Computed values

At the PBEsol level, MgGaF5 in P-1 (remark: doubtful) shows a mean nearest-neighbor separation of 1.843 angstrom, a cell length a of 3.576 angstrom, a b of 5.203 angstrom, a c of 5.268 angstrom and a mean distance between the gallium site and the 4 closest atoms of 1.887 angstrom. At the r2SCAN+D3(BJ) level, GaHgSSe in P6_3mc (using the InGaSSe cell parameters) shows a mean nearest-neighbor separation of 2.505 angstrom and a mean distance between the mercury site and the 4 closest atoms of 2.663 angstrom. At the r2SCAN level, Mo3W2Ta3 in Imm2 (under biaxial strain of +1% in the (010) plane, other dimensions fixed) shows a mean nearest-neighbor separation of 2.756 angstrom, a minimum distance from W to its nearest neighbors of 2.712 angstrom and a longest W bond length in the first coordination shell of 3.234 angstrom. According to r2SCAN, Zn6NiIrBa2 in R-3m (uniaxially strained by +2% along [1-100], zero transverse strain) has a mean nearest-neighbor separation of 2.578 angstrom, a minimum distance from Ni to its nearest neighbors of 2.359 angstrom and a longest Ni bond length in the first coordination shell of 2.384 angstrom. According to PBEsol, Ru3Ge in Fm-3m (using the Fe3Ge cell parameters) has a mean nearest-neighbor separation of 2.440 angstrom and a mean distance between the ruthenium site and the 8 closest atoms of 2.440 angstrom. According to r2SCAN, LuCoGa5 in P4/mmm (+1.6% uniaxial strain along [110], other dimensions held) has a mean nearest-neighbor separation of 2.586 angstrom, a minimum distance from Ga to its nearest neighbors of 2.447 angstrom and a longest Ga bond length in the first coordination shell of 2.979 angstrom. At the HSE06 level, ordered RuAsTe0.5Se0.5 in P-1 (using the Fe2As2TeSe cell parameters) shows a mean nearest-neighbor separation of 2.378 angstrom and a Ru-site bond distance averaged over the first neighbor shell of 2.446 angstrom. According to PBEsol, Ni3Fe4Co2 in C2/m (using the Co2Pt4Ni3 cell parameters) has a mean nearest-neighbor separation of 2.560 angstrom and a mean distance between the iron site and the 12 closest atoms of 2.635 angstrom.